ωB97M-V//ωB97X-D3(BJ) gives the reactant complex (RC) of WCl5(g) + cyclo[OSiH2OSiH2OSiH2](g) → W(OSiH2OSiH2OSiH2Cl)Cl4(g) (doublet; second reactant: a molecular model of a siloxane ring of three Si; surface modeled: silica) (remark: not checked against measurements; strong spin-orbit coupling is left out) an enthalpy at 298 K relative to the separated reactants of -51.9 kJ/mol.
PBE0-D3(BJ)//ωB97X-D3(BJ) predicts that the initial complex formed by RhCl(PF3)2 and SiH4 en route to Rh(SiH3)(PF3)2 and HCl via gas-phase silylation (spin multiplicity 1) (remark: not checked against measurements) has an enthalpy at 298 K relative to the separated reactants of -83.9 kJ/mol.
ωB97M-V//ωB97X-D3(BJ) gives the reactant complex of the gas-phase abstraction NbBr5 + CH3 → NbBr4 + CH3Br (doublet) (remark: not checked against measurements) an enthalpy at 298 K relative to the separated reactants of -22.5 kJ/mol.
ωB97M-V//ωB97X-D3(BJ) predicts that the pre-reaction complex of the gas-phase reaction CH3CH2OH + Si(OCH3)(OSiH3)3 → Si(OH)(OSiH3)3 + CH3CH2OCH3 (singlet; second reactant: a molecular model of a methoxy group; surface modeled: silica) (remark: not checked against measurements) has an enthalpy at 298 K relative to the separated reactants of -32.3 kJ/mol.
PBE0-D3(BJ)//ωB97X-D3(BJ) predicts that the reactant complex of the gas-phase abstraction TiCpCl3 + CH3 → TiCpCl2 + CH3Cl (doublet) (remark: not checked against measurements) has an enthalpy at 298 K relative to the separated reactants of -6.1 kJ/mol.
r²SCAN-D4//ωB97X-D3(BJ) predicts that the reactant complex for gas-phase abstraction from NbF5 by atomic hydrogen to give NbF4 and HF (multiplicity: doublet) (remark: not checked against measurements) has an enthalpy at 298 K relative to the separated reactants of -0.8 kJ/mol.
PBE0-D3(BJ)//ωB97X-D3(BJ) predicts that the product complex of the gas-phase ligand exchange Ti(CH3)Cl3 + AlH3 → TiH(CH3)Cl2 + AlH2Cl (singlet) (remark: not checked against measurements) has an enthalpy at 298 K relative to the separated reactants of -97.3 kJ/mol.
PW6B95-D3(BJ)//ωB97X-D3(BJ) gives the product-side complex on the gas-phase ligand-exchange pathway from GaF3 + AlH3 to GaHF2 + AlH2F (spin multiplicity 1) (remark: not checked against measurements) an enthalpy at 298 K relative to the separated reactants of -315.8 kJ/mol.
PW6B95-D3(BJ)//ωB97X-D3(BJ) predicts that the encounter complex for gas-phase conversion of IrF6 and Al(C2H5)3 into Ir(C2H5)F5 and Al(C2H5)2F by ligand exchange (2S + 1 = 4) (remark: not checked against measurements; strong spin-orbit coupling is left out) has an enthalpy at 298 K relative to the separated reactants of -287.3 kJ/mol.
ωB97M-V//ωB97X-D3(BJ) predicts that the reactant complex of the gas-phase reaction Ru(acac)2(CO) + SiH3OH → RuH(OSiH3)(acac)2(CO) (singlet; second reactant: a molecular model of a lone silanol, in its smallest model; surface modeled: silica; acac: acetylacetonate) (remark: not checked against measurements) has an enthalpy at 298 K relative to the separated reactants of -100.1 kJ/mol.
PBE0-D3(BJ)//ωB97X-D3(BJ) gives the product-side complex on the gas-phase ligand-exchange pathway from GaF3 + AlI3 to GaF2I + AlFI2 (spin multiplicity 1) (remark: not checked against measurements) an enthalpy at 298 K relative to the separated reactants of -261.0 kJ/mol.
PW6B95-D3(BJ)//ωB97X-D3(BJ) predicts that the exit-channel complex of the gas-phase Si(OCH3)3(CH2CH2CH3) + HOSiH2OSiH2OH → Si(OCH3)2(CH2CH2CH3)(OSiH2OSiH2OH) + CH3OH reaction (singlet; second reactant: a molecular model of a pair of neighbouring silanols; surface modeled: silica) (remark: not checked against measurements) has an enthalpy at 298 K relative to the separated reactants of -75.7 kJ/mol.
PW6B95-D3(BJ)//ωB97X-D3(BJ) gives the reactant complex of the gas-phase reaction Si(CH3)3(NHSi(CH3)3) + C6H5OH → Si(CH3)3(OC6H5) + Si(CH3)3(NH2) (singlet; second reactant: a molecular model of a phenolic hydroxyl; surface modeled: an oxidised carbon mask, or a resist) (remark: not checked against measurements) an enthalpy at 298 K relative to the separated reactants of -30.4 kJ/mol.
PW6B95-D3(BJ)//ωB97X-D3(BJ) predicts that the exit-channel complex of the gas-phase MoO2Br2 + Si(OSiH3)3 → MoO2Br + SiBr(OSiH3)3 reaction (doublet; second reactant: a molecular model of an E′ centre, which is a threefold Si with an unpaired electron; surface modeled: silica) (remark: not checked against measurements) has an enthalpy at 298 K relative to the separated reactants of -189.9 kJ/mol.
r²SCAN-D4//ωB97X-D3(BJ) predicts that the encounter complex for gas-phase conversion of Al(CH3)2Cl and BH3 into AlH(CH3)Cl and BH2CH3 by ligand exchange (spin multiplicity 1) (remark: not checked against measurements) has an enthalpy at 298 K relative to the separated reactants of -93.1 kJ/mol.
r²SCAN-D4//ωB97X-D3(BJ) gives the reactant complex of the gas-phase protolysis WOCl4 + N2H4 → WO(NH2NH)Cl3 + HCl (singlet) (remark: not checked against measurements) an enthalpy at 298 K relative to the separated reactants of -97.6 kJ/mol.